Computed values

HISS run on an O vacancy with added H near the interface of amorphous Al2O3 on β-Ga2O3(-201), 6.0 Å into the β-Ga2O3 from interface 1 (remark: one site in one model; not checked against measurements) finished: hydrogen binding energy (positive when bound, relative to the free atom) for a charge-conserving reaction at q = +1 = 3.64 eV, binding energy (positive if bound) relative to a free H atom (Fermi level at the CBM of β-Ga2O3) = 1.89 eV
HSE run on Si on Ga's site with added H near the interface of Al2O3 on GaN(0001), interface 1 (Al2O3 on Ga-polar GaN(0001)), 3.5 Å into the GaN (remark: one site in one model; the passivant doesn't stay bonded at the defect; its depth differs with its charge; not checked against measurements) finished: energy cost of removing the bound H as a free atom with the Fermi energy at the valence band edge Ev of GaN = 3.25 eV, binding energy relative to an isolated H atom with the Fermi level at midgap of GaN (positive = bound) = 1.64 eV
r²SCAN run on O vacancy plus H close to the interface between monoclinic-phase HfO2(001) and amorphous SiO2, 1.5 Å from interface 1 in m-HfO2 (remark: one site in one model; the defect moves or rebonds away from this site; its rebonding leaves an atom further out short of a bond; includes a wider rearrangement of the stack; not checked against measurements) finished: binding energy (positive if bound) relative to a free H atom (Fermi level at the CBM of monoclinic HfO2) = 2.94 eV
r²SCAN run on defect complex of W_Zn and H near the interface of amorphous HfO2 on amorphous InGaZn4O7, at a depth of 0.3 Å in amorphous HfO2 from interface 1 (remark: one site in one model; includes a wider rearrangement of the stack; the passivant doesn't stay bonded at the defect; not checked against measurements) finished: hydrogen binding energy (positive when bound, relative to the free atom) for a charge-conserving reaction at q = +4 = 1.97 eV, binding energy of H relative to a free H atom (positive if bound), Fermi level at the VBM of amorphous InGaZn4O7 = 4.00 eV, hydrogen binding energy (positive when bound, relative to the free atom) for a midgap Fermi level in amorphous InGaZn4O7 = 3.34 eV, hydrogen binding energy (positive when bound, relative to the free atom) for EF at the bottom of the conduction band of amorphous InGaZn4O7 = 2.68 eV